Simulation summary

When Sr<sub>3</sub>Ni<sub>4</sub>Sb<sub>4</sub> (No. 217) is calculated with r2SCAN meta-GGA, the N(E<sub>F</sub>) including spin-orbit coupling is 0.57 per eV per atom.

We ran r2SCAN meta-GGA on Ta3Mo3B4 (Amm2) and found that its N(E<sub>F</sub>) including spin-orbit coupling is 0.34 per eV per atom.

We ran r2SCAN meta-GGA on Mg2HfZr2 (I4/mmm) and found that its N(E<sub>F</sub>) including spin-orbit coupling is 0.70 per eV per atom and its binding energy per atom relative to free atoms (SOC included) is 4.15 eV per atom.

When La4Ir2Ge (I-42d) is calculated with r2SCAN meta-GGA, the N(E<sub>F</sub>) including spin-orbit coupling is 0.74 per eV per atom.

We ran r2SCAN meta-GGA on Fe3Ir (P4/mmm) and found that its N(E<sub>F</sub>) including spin-orbit coupling is 0.37 per eV per atom and its binding energy per atom relative to free atoms (SOC included) is 5.21 eV per atom.

We ran r2SCAN meta-GGA on Ba<sub>3</sub>LaSn<sub>2</sub>O<sub>9</sub> (No. 164) and found that its N(E<sub>F</sub>) including spin-orbit coupling is 0.53 per eV per atom.

When IrPdZn<sub>6</sub> (No. 25) is calculated with r2SCAN meta-GGA, the N(E<sub>F</sub>) including spin-orbit coupling is 0.30 per eV per atom.

We ran r2SCAN meta-GGA on Hf<sub>6</sub>Fe<sub>5</sub>Zn (No. 71) and found that its N(E<sub>F</sub>) including spin-orbit coupling is 0.49 per eV per atom and its binding energy per atom relative to free atoms (SOC included) is 5.19 eV per atom.

When SrIr<sub>4</sub>Sn<sub>6</sub> (No. 121) is calculated with r2SCAN meta-GGA, the N(E<sub>F</sub>) including spin-orbit coupling is 0.18 per eV per atom.

We ran r2SCAN meta-GGA on NiSnS (Pca21) and found that its N(E<sub>F</sub>) including spin-orbit coupling is 0.10 per eV per atom.

When LaMgSn (No. 139) is calculated with r2SCAN meta-GGA, the N(E<sub>F</sub>) including spin-orbit coupling is 0.52 per eV per atom.

When Sc<sub>2</sub>HgTl (No. 225) is calculated with r2SCAN meta-GGA, the N(E<sub>F</sub>) including spin-orbit coupling is 0.64 per eV per atom.